DFT results

At the HSE06 level, F-substituted O site at the (100) twin boundary of monoclinic-phase HfO2 (charge number +1, interfacial solute concentration of one atom per 1.10 nm^2) (remark: not checked against measurements; no finite-size charge correction) shows an energy of the solute at its most stable segregation site minus that on a substitutional site in bulk HfO2 of -0.02 eV.